Calculated properties

neutral Os atom interacting with a neutral Ir atom in vacuum, lowest state found, V(r)/(Z_1Z_2e²/4πε_0r) by scalar-relativistic r²SCAN (remark: not checked against measurements) -> screening function (1 Å apart) 0.00355
gaseous V(OiPr), name: isopropoxovanadium by G0W0@ωB97X-D3(BJ)//ωB97X-D3(BJ) (remark: not checked against measurements) -> binding energy of occupied level 1 (counted from the highest, with levels of like energy grouped) 6.7 eV, binding energy of occupied level 2 (counted from the highest, with levels of like energy grouped) 7.7 eV, binding energy of occupied level 3 (counted from the highest, with levels of like energy grouped) 7.9 eV, binding energy of occupied level 4 (counted from the highest, with levels of like energy grouped) 9.9 eV, binding energy of occupied level 5 (counted from the highest, with levels of like energy grouped) 10.2 eV, binding energy of occupied level 6 (counted from the highest, with levels of like energy grouped) 12.7 eV
amorphous InGaZnO4 with a low mass density of 5.53 g cm⁻³, In atom (bonded to 5 O; 3.72 Å from the defect) at an O vacancy with one H 2.6 Å away (charge -1; as H on metal; the missing O was bonded to 2 In and 1 Zn; the metals nearest to the vacant site are In at 1.5 Å, In at 1.9 Å, Zn at 3.3 Å, Zn at 3.4 Å and Zn at 3.5 Å) by LAK on r²SCAN geometries (remark: such values missed their lab check, which had only other elements; a learned potential made the glass; the structure isn't a minimum in HSE06; metals trap two of the electrons, and in HSE06 such forms are almost never as stable as charge +1) -> quadrupole coupling C_Q of ¹¹⁵In -184 MHz
amorphous Al2O3 on β-Ga2O3(-201), O atom (bonded to 3 Al at 1.78 to 1.93 Å; 2.3 Å from the defect's centre; 4.3 Å into the amorphous Al2O3 from the interface) at an O vacancy (charge 0; 2.6 Å into the amorphous Al2O3 from the interface) in a stack by HSE06 ΔSCF (remark: atoms' shifts narrowly missed their lab check; one small model of the interface; the glass has partly ordered) -> core-level O 1s binding-energy shift (relative to the same atom without the defect) 0.15 eV
exchange reaction SiBr4(g) + SiH2I2(g) → SiBr3I(g) + SiH2BrI(g) by r²SCAN-D4//ωB97X-D3(BJ) (remark: not checked against measurements) -> reaction enthalpy at 298 K 2.0 kJ/mol
the gas-phase abstraction TaCl5 + GeH3 → TaCl4 + GeH3Cl by PW6B95-D3(BJ)//ωB97X-D3(BJ) (remark: the same calculation in ωB97M-V missed its lab check on activation energies; strong spin-orbit coupling is left out) -> activation enthalpy at 298 K (from separated reactants, doublet path) -37.4 kJ/mol
clean bixbyite In2O3(111) surface, F atom (in F3Si; bonded to Si; one of 3 alike) of reacted SiF4 (split into F3Si (on O) and F (on In)), surface concentration Γ = 0.56 nm⁻² by PBEsol ΔSCF on r²SCAN+rVV10 geometries (remark: not checked against measurements; other products may be lower) -> core-level F 1s binding-energy shift (relative to F bonded to Si in gaseous SiF4) -2.40 eV
monoclinic zirconium oxide (P21/c), La_Zr–Ti_Zr center, charge -2, spin 1/2, about C1 symmetry, nucleus: Zr with 7 O at 2.06 to 2.23 Å, 3.27 Å from the atom with the most spin by r²SCAN on HSE06 geometries (remark: not checked against measurements) -> quadrupole coupling eQVzz/h of ⁹¹Zr -26.0 MHz
excess Li atom in non-crystalline ZrB2, largest-void insertion with ionic relaxation, mean of the per-site values by RPBE on r²SCAN geometries (remark: the same calculation in r2SCAN missed its lab check; a learned potential made the glass; single hops understate the barrier to diffusion) -> barrier of the easiest single hop 1.73 eV, solution energy at the easiest hop's saddle (against bulk Li) 2.05 eV
gaseous CoCp(CO)(N2), name: carbonyl(cyclopentadienyl)(dinitrogen)cobalt by G0W0@ωB97X-D3(BJ)//ωB97X-D3(BJ) (remark: not checked against measurements; a ground state's spin is unsure) -> binding energy of occupied level 7 (counted from the highest, with levels of like energy grouped) 13.3 eV, binding energy of occupied level 8 (counted from the highest, with levels of like energy grouped) 13.8 eV, binding energy of occupied level 9 (counted from the highest, with levels of like energy grouped) 14.3 eV, binding energy of occupied level 10 (counted from the highest, with levels of like energy grouped) 15.2 eV, binding energy of occupied level 11 (counted from the highest, with levels of like energy grouped) 15.3 eV, binding energy of occupied level 12 (counted from the highest, with levels of like energy grouped) 15.8 eV
surface reaction Si2Cl6(ads) → 2 SiCl3(ads) on Co/Si-terminated CoSi(100) with 2.6 CH2CHCH2 per nm² coadsorbed, 1.17 nm² surface supercell by rev-vdW-DF2 (remark: this method missed its lab check on clean surfaces' barriers) -> energy of the transition state relative to the gas-phase reactant -0.08 eV, energy of the transition state less that on the clean surface, both relative to the gas 1.42 eV
second transition state in the aqueous cleavage of the Si-N bond of Si(CH3)3-NHSiH3 (a cluster model of SiCN) by F⁻ with NH4⁺, 3 further explicit waters, etchant at 1 mol/L, its parts already together, associative path; at this point: Si-N breaks by B3LYP-D4/C-PCM -> Si-N distance (bond to the leaving group) 2.881 Å, magnitude of the imaginary frequency 66 cm-1
Si(100)-(2×1):H,OH with one of each on every dimer and all OH along the same edge of the row, N atom (in C12H31MoN4; bonded to 2 C and Mo; accepting an H bond from O) of reacted Mo(NtBu)2(NMe2)2 (turned into C12H31MoN4 (with H from the slab, on O)), surface concentration Γ = 0.42 nm⁻² by r²SCAN ΔSCF on r²SCAN+rVV10 geometries (remark: not checked against measurements; the surface is metastable, as it has a lower form; other products may be lower) -> core-level N 1s binding-energy shift (relative to N bonded to 2 C and Mo in gaseous Mo(NtBu)2(NMe2)2) -0.75 eV, initial-state part of the N 1s shift (relative to N bonded to 2 C and Mo in gaseous Mo(NtBu)2(NMe2)2) 0.17 eV, final-state (screening) part of the N 1s shift (relative to N bonded to 2 C and Mo in gaseous Mo(NtBu)2(NMe2)2) -0.92 eV
CH3Cl* → CH3* + Cl* on η2-CuAl(001) (Al/Cu-terminated, axis convention b < c < a) by harmonic transition-state theory on rev-vdW-DF2 (remark: this method missed its lab check on barriers) -> log10 of the forward rate constant in s⁻¹ (200 °C) 8.0, log10 of the forward rate constant in s⁻¹ (300 °C) 8.9, log10 of the forward rate constant in s⁻¹ (400 °C) 9.5, log10 of the backward rate constant in s⁻¹ (300 °C, per site at unit coverages) -10.7, log10 of the reaction probability per collision from the gas (300 °C) -2.5
amorphous 1:4:1 indium-gallium-zinc oxide, O atom (bonded to 2 In and 1 Ga; 4.00 Å from the defect) at an O vacancy (charge 0; the missing O was bonded to 1 In and 2 Ga; nearest metals Ga at 1.3 Å, In at 1.9 Å, Ga at 2.0 Å, Zn at 3.3 Å and Ga at 3.4 Å) by LAK on r²SCAN geometries (remark: such values missed their lab check; a learned potential made the glass) -> quadrupole coupling C_Q of ¹⁷O 5.52 MHz
β-Ga2O3, clean (010) surface, ordered monolayer of the sulfonic acid C8H18O3S (R-SO3H → RSO3* + H*, R = octyl, H* on a surface anion), 1.46 × 10¹⁴ molecules/cm², 1 per cell by rev-vdW-DF2 (remark: this kind of calculation missed its lab check; such changes were mostly too negative) -> change in work function on coating (the step in the vacuum level, with no band bending) -0.74 eV
clean MgO(100) slab, Al atom (in C2H6Al; bonded to 2 C, and to 2 O and 2 Mg of the surface) of the adsorbed product of the step AlMe3 → AlMe2* + Me*, surface concentration Γ = 0.71 nm⁻² by PBEsol ΔSCF on r²SCAN+rVV10 geometries (remark: not checked against measurements; the product may have lower forms) -> core-level Al 2p3/2 binding-energy shift (relative to Al bonded to 3 C in gaseous AlMe3) -1.98 eV
CHCCHCC* → CHCC* + CHC* on the Al/Ir-terminated IrAl(110) surface with 15.6 preadsorbed Al atoms/nm², 1.02 nm² surface supercell by optB88-vdW//rev-vdW-DF2 (remark: the same calculation in rev-vdW-DF2 missed its lab check on clean surfaces' barriers; the surface itself rearranges; the barrier may be too high, as the path starts above the reactants' lowest state; the products may have a lower form, or attract) -> reverse activation barrier from the separately adsorbed products 0.66 eV
3C-gallium monophosphide, Be_Ga, charge -1, Td symmetry, atom: the defect's Be, with 4 P as neighbours by r2SCAN -> on-site force constant (stiffest axis, with all other atoms held) 7.51 eV/Å², on-site force constant (middle axis, with all other atoms held) 7.50 eV/Å², on-site force constant (softest axis, with all other atoms held) 7.50 eV/Å²
gaseous FeOF, name: fluorooxoiron by binary-encounter-Bethe (BEB) theory on Hartree-Fock orbitals with an ωB97M-V threshold (remark: not checked against measurements; its ionization threshold is unsure; a ground state's spin is unsure) -> total electron-impact ionization cross section at 100 eV 5.62 Å²
a Ge dangling bond (backed by three Ge) near the interface of SiO2 on Ge(001), 0.7 Å into the Ge from interface 1, total charge 0, reaction: Ge• + HCl → Ge-Cl + H by RPBE (remark: one path at one site in one model; the released atom ends up bonded, not free; an end point may not be fully relaxed; the reactants have a lower arrangement; not checked against measurements) -> energy of the initial state relative to the neutral dangling bond alone and HCl in the gas 1.45 eV
clean InAs(110) slab, Mo atom (in ClMoO2; bonded to 2 O and Cl, and to As of the surface) of the adsorbed product of the step MoO2Cl2 → MoO2Cl* + Cl*, surface concentration Γ = 0.64 nm⁻² by r²SCAN ΔSCF on r²SCAN+rVV10 geometries (remark: its lab check passed, but had no case like this; its calibration, in a metal, may not carry over; the product may have lower forms; less sure, as electrons probably drifted into a level that the hole pulls down; functionals disagree widely; less sure for a transition metal in a compound) -> core-level Mo 3d5/2 binding energy (from the vacuum level of the adsorbate-free surface, calibrated to one measured line) 235.63 eV
the gas-phase ligand exchange MoO2(acac)2 + SiH2Cl2 → MoO2(acac)Cl + SiH2ClOC(CH3)(CHC(CH3)(O)), acac: acetylacetonate by ωB97M-V//ωB97X-D3(BJ) -> Eckart tunneling factor at the highest transition state (100 °C) 1, Eckart tunneling factor at the highest transition state (200 °C) 1, Eckart tunneling factor at the highest transition state (300 °C) 1, Eckart tunneling factor at the highest transition state (400 °C) 1
cyclo[CH(SiH)CHCHCHCH]* + * → cyclo[CH(Si)CHCHCHCH]* + H* on Si/Ti-terminated TiSi2(131) in the C54 structure, Miller indices referred to axes with a < b < c by optB88-vdW//rev-vdW-DF2 (remark: not checked against measurements) -> reaction energy (each species adsorbed separately) -0.03 eV